Calculated properties

1. dissociation of adsorbed NH2 into adsorbed NH and H on the Al/Ni-terminated NiAl(110) surface: rev-vdW-DF2 N-H bond length in the transition state (breaking bond) 1.41 angstrom, abs(ν_imag) at the TS, rigid slab 1155 1/cm, net Bader charge of the adsorbate at the transition state -1.14 e, zero-point energy contribution to the forward activation barrier -0.21 eV
2. a-TiO2 (OH coverage 4.1 nm⁻²) after O-H(surf) + Ru(PhEt)(Et-chd)(g) → O-Ru(PhEt)(Et-chd·H)(surf), reaction Ru(PhEt)(Et-chd·H)* + H2 → RuH(PhEt)* + Et-chd·H2, 1.46 nm² cell, gas at 10 Pa: transition-state theory on HSE06-D3(BJ)//r²SCAN+rVV10 (remark: not checked against measurements; a higher saddle may lie on the way; a lower path may exist; one patch of a glass that a learned potential made; the precursor's own reaction is doubtful; the saddle may be that of another motion; with estimated vibrations) log10(r_net / s⁻¹) per site at 150 °C, competing reactions neglected -11.0, log10(r_net / s⁻¹) per site at 250 °C, competing reactions neglected -8.2, log10(r_net / s⁻¹) per site at 350 °C, competing reactions neglected -6.2, log10(r_net / s⁻¹) per site at 450 °C, competing reactions neglected -4.8
3. gaseous MoO2Et, name: ethyldioxomolybdenum: binary-encounter-Bethe (BEB) theory on Hartree-Fock orbitals with an ωB97M-V threshold (remark: not checked against measurements; Hartree-Fock's electronic state may differ from DFT's) maximum total electron ionization cross section σ_max 11.8 Å², peak position of the electron-impact ionization cross section 86 eV
4. amorphous In-Ga-Zn oxide (In:Ga:Zn = 1:4:1), In atom (bonded to 6 O; 2.50 Å from the defect) at interstitial H (charge +1; as a hydroxyl; nearest metals In at 2.5 Å, In at 2.7 Å, Ga at 3.0 Å, In at 3.2 Å and In at 3.3 Å): r2SCAN (remark: such values missed their lab check, which had only other elements; a learned potential made the glass) indium-115 quadrupolar coupling C_Q -124 MHz, asymmetry parameter η of the electric field gradient tensor 0.56